First-principles data

PrAg8Al4 (space group I4/mmm), (100) surface by r²SCAN -> r2SCAN molecular adsorption energy of H2 -0.15 eV
trigonal Bi4GeTe7 (space group #164) by the study of doping limits (r2SCAN+rVV10, against HSE06's band edges) -> CBM energy minus n-type Fermi-level pinning energy 0.524 eV, lowest Fermi level attainable by p-type doping, referenced to the VBM 0.37 eV
(10-17) rhombohedral NdTe2Tl surface (space group #166) by r2SCAN+rVV10 -> surface energy σ 0.42 J/m2
(001) tetragonal Co2Si2Zr surface (space group #139), no spin by r²SCAN -> E_vac − E_F 3.45 eV
(010) orthorhombic Mg4NiSn surface (space group #71), no spin by r²SCAN -> surface energy σ 0.68 J/m2
AlPO4 (space group P21) by DFT-LDA -> total magnetic moment per atom 0.00 μ_B/atom
monoclinic Ge2SeTe (space group #6) by r2SCANh -> calculated minimum vertical gap between the valence and conduction bands 1.40 eV, calculated electronic band gap E_g with SOC included 0.58 eV, crystallographic density D_x 5.23 g/cm3, E_compound − E_competing phases 83 meV/atom
tetragonal CaP2Si (space group #92) by r²SCAN -> V/N 21.2 A^3/atom